Computed values

* polycrystalline MnP-type NiSi interconnect line with no liner, aspect ratio of 2, T = 295 K, totally diffuse walls, grain length matching line width: r²SCAN + a Boltzmann-Landauer line model (remark: not checked against measurements; some of the line model's inputs missed their lab checks) resistivity from phonon scattering 9.15 μΩ cm, resistivity added by wall scattering (10 nm wide trench) 9.29 μΩ cm, resistivity added by wall scattering (20 nm wide trench) 4.47 μΩ cm